r2SCAN molecular dynamics run on (110) surface of tungsten, initially bare, with 1.2 hydrogen atoms added per square nanometer, recoil ejection of WH from the surface, kick along the outward normal to the group WH as a whole with ligands that it shared with its neighbours, which has 10 W-W and 2 H-W bonds to the surface and whose W lies 1.10 Å below the highest atom, 0.85 nm² cell at 0 K, one trajectory after a recoil of 10.74 eV finished: change in potential energy ΔU at t = 177.79 fs = 9.56 eV, change in potential energy ΔU at t = 239.74 fs = 9.78 eV, change in potential energy ΔU at t = 317.54 fs = 10.06 eV
r2SCAN-D4/SMD//B3LYP-D4 run on wet-etch step in which aqueous F⁻ breaks the Si-O bond of the SiO2 cluster model Si(OSiH3)F2-OSiH3, 1 further explicit water, etchant at 1 mol/L, associative path (remark: this method missed its lab check; with so few waters the barrier may be far off) finished: free energy of activation ΔG_act (25 °C, max. rise from reactants or any prior minimum) = 77.7 kJ/mol, log10 of the Eyring rate constant per bond (s⁻¹) at 25 °C and 1 M etchant = -0.8
r2SCAN + T-matrix and Boltzmann transport run on wurtzite AlN (space group No. 186), C_N defect, charge +5, C relaxed off the site, like an interstitial beside a vacancy, no free-carrier scattering, averaged over directions (remark: this method missed its lab check on dopants that give free carriers; the defect's scattering is probably a little low) finished: phonon thermal conductivity at 300 K and a defect density of 1 × 10¹⁷ cm⁻³ = 343 W m⁻¹ K⁻¹, phonon heat conductivity for 1 × 10¹⁸ defects per cubic centimetre at 300 K = 326 W m⁻¹ K⁻¹, κL at 300 K with 1 × 10¹⁹ defects/cm³ = 237 W m⁻¹ K⁻¹, lattice contribution to the thermal conductivity at 300 K with 1 × 10²⁰ defects per cm³ = 97.6 W m⁻¹ K⁻¹
RPBE at r2SCAN's lattice run on 4H-SiC (space group No. 186), C_i–O_i pair, 4H polytype, charge -1, Cs symmetry, local vibrational mode: the highest of 5 found about its light atoms, mainly a stretch of C-C finished: ν_harm = 1380 1/cm
HSE06 on r2SCAN geometries run on amorphous indium gallium zinc oxide with an atomic ratio of In:Ga:Zn = 1:2:1, O atom (bonded to 2 In and 1 Zn at 1.98 to 2.10 Å), defect-free, quenched sample 5 (remark: such values missed their lab check; a learned potential made the glass) finished: ¹⁷O quadrupolar coupling constant C_Q = 5.92 MHz
r2SCAN+rVV10 run on noncentrosymmetric orthorhombic Pca2₁ polymorph of ZrO2, (011) film at 0% biaxial strain, uniform polarization reversal with the polar and spacer layers swapping roles finished: transition-state cell volume normalized per cation site = 34.06 Å3, calculated bandgap energy (at the transition state) = 4.72 eV
r2SCAN+rVV10//rev-vdW-DF2 run on H2(ads) → 2 H(ads) on Al-terminated Al3Ta(110), Al precoverage 17.2 nm⁻², 1.4 nm² cell (remark: the same calculation in rev-vdW-DF2 missed its lab check on clean surfaces' barriers; a stray imaginary mode, so a lower structure may lie near) finished: activation energy from the adsorbed reactant = 1.18 eV
DFT (LDA) run on perovskite SrTiO3 with 1 Ba for Sr and 1 Hf for Ti in 8 formula units, one quasi-random cell, stress-free, space group R3, pseudocubic axes a ≤ b ≤ c (remark: the same calculation in r2SCAN+rVV10 missed its lab check; the cell is polar, so this may be a frozen ferroelectric's response; omits the quantum motion that keeps real SrTiO3 non-polar) finished: soft TO mode frequency for E ∥ a = 84 1/cm, b-axis soft-mode frequency = 84 1/cm, soft TO mode frequency for E ∥ c = 84 1/cm, relative contribution of the soft mode to the lattice dielectric constant along a = 0.13, fractional soft-mode contribution to ε_ion along b = 0.13, soft-mode fraction of the ionic dielectric tensor component ε_ion,cc = 0.13
DFT (r2SCAN) run on a-GaZnO (Ga:Zn = 2:1), O atom (bonded to 2 Ga and 1 Zn; 3.91 Å from the defect) at an O vacancy holding one H (charge -1; as H on metal; the missing O was bonded to 3 Ga; nearest metals Ga at 1.5 Å, Ga at 1.7 Å, Ga at 2.1 Å, Zn at 3.6 Å and Ga at 3.6 Å) (remark: such values missed their lab check; a learned potential made the glass; metals trap two of the electrons) finished: ¹⁷O quadrupolar coupling constant C_Q = 5.04 MHz, asymmetry parameter η of the electric field gradient tensor = 0.25
r2SCAN ΔSCF on r2SCAN+rVV10 geometries run on pristine TiN(100), N atom (in C4H13N2Si; bonded to 2 C and Si, and to Ti of the surface) of the adsorbed product of the step SiH(NMe2)3 → SiH(NMe2)2* + NMe2*, coverage 0.86 per nm² (remark: its lab check passed, but had no case like this; the program warned about the relaxation's electronic state; the product may have lower forms) finished: N 1s BE shift from the substrate line (initial-state part only) = 0.67 eV
HSE06 ΔSCF on r2SCAN geometries run on amorphous In-Ga-Zn oxide (In:Ga:Zn = 1:4:1), Ga atom (neighbours O at 1.77, 1.83, 1.85 and 2.10 Å; nearest metal Ga at 2.79 Å; 2.94 Å from the defect) at an O vacancy (charge +2; the missing O was bonded to 3 Ga; nearest metals Ga at 2.3 Å, Ga at 2.3 Å, Ga at 2.9 Å, Zn at 3.0 Å and Ga at 3.0 Å) (remark: not checked against measurements; a learned potential made the glass; includes a lasting rearrangement of the glass; without the cell's charged background, about 0.2 eV higher per unit of positive charge) finished: ΔEB(Ga 2p) with respect to the pristine-film Ga average = 0.51 eV
rev-vdW-DF2 run on SiO2(101) (α-cristobalite, 4.9 single silanols/nm²), band of the O-H stretch of weakly hydrogen-bonded OH bonded to Si (the lower in wavenumber of 2 such; one mode per cell) at the reacting site after the step Hf-O-H* + AlMe3 → Hf-O-AlMe2* + CH4 (earlier: HfCl4 binds at O-H and loses Cl as HCl, then H2O replaces the grafted group's Cl with OH, releasing HCl (three times)), 1.6 nm² cell (remark: such values missed their lab check in r2SCAN+rVV10; the product may have lower forms) finished: ν̃_harm = 3583 1/cm